LaIr₃Si₂ (Imma, orthorhombic)
functional: r²SCAN
mean Bader charge (La): 1.66 e
mean Bader charge (Ir): -1.24 e
mean Bader charge (Si): 1.03 e

Sr₃Co₂TiO₉ (C2, monoclinic)
functional: r2SCAN+U
mean Bader charge (Sr): 1.64 e
mean Bader charge (Co): 1.76 e
mean Bader charge (Ti): 2.32 e
mean Bader charge (O): -1.19 e

HfZr₂Zn₂ (P4/mbm, tetragonal)
functional: r²SCAN
mean Bader charge (Hf): 0.49 e
mean Bader charge (Zr): 1.13 e
mean Bader charge (Zn): -1.37 e

CrNiAs (P-62m)
functional: r²SCAN
mean Bader charge (Cr): 0.96 e
mean Bader charge (Ni): -0.09 e
mean Bader charge (As): -0.87 e

La₂MgRh₄Bi₃ (P4̄m2, tetragonal)
functional: r²SCAN
mean Bader charge (La): 1.55 e
mean Bader charge (Mg): 1.51 e
mean Bader charge (Rh): -1.02 e
mean Bader charge (Bi): -0.18 e

YbZn2P2 (P-3m1)
functional: r²SCAN
mean Bader charge (Yb): 1.47 e
mean Bader charge (Zn): 0.62 e
mean Bader charge (P): -1.35 e

SrCaPd₂Zn (Imm2, orthorhombic)
functional: r²SCAN
mean Bader charge (Sr): 1.28 e
mean Bader charge (Ca): 1.35 e
mean Bader charge (Pd): -1.22 e
mean Bader charge (Zn): -0.19 e

CaInGe (C2/m, monoclinic)
functional: r²SCAN
mean Bader charge (Ca): 1.36 e
mean Bader charge (In): -0.17 e
mean Bader charge (Ge): -1.19 e

Tl2SiSeS2 (P-1)
functional: r2SCAN+rVV10
mean Bader charge (Tl): 0.61 e
mean Bader charge (Si): 2.56 e
mean Bader charge (Se): -1.12 e
mean Bader charge (S): -1.33 e

C₉H₁₄N₄NiS₄ (P1̄, triclinic)
functional: r2SCAN+rVV10
mean Bader charge (Ni): 0.74 e
mean Bader charge (C): 0.19 e
mean Bader charge (N): -0.86 e
mean Bader charge (H): 0.07 e
mean Bader charge (S): 0.00 e

CuCd₂(AsO₄)₂ (P1̄, triclinic)
functional: r2SCAN+U
mean Bader charge (Cu): 1.26 e
mean Bader charge (Cd): 1.41 e
mean Bader charge (As): 2.81 e
mean Bader charge (O): -1.21 e

C₁₂H₈F₃N₃O (P1̄, triclinic)
functional: r2SCAN+rVV10
mean Bader charge (C): 0.50 e
mean Bader charge (H): 0.15 e
mean Bader charge (O): -1.22 e
mean Bader charge (N): -1.29 e
mean Bader charge (F): -0.68 e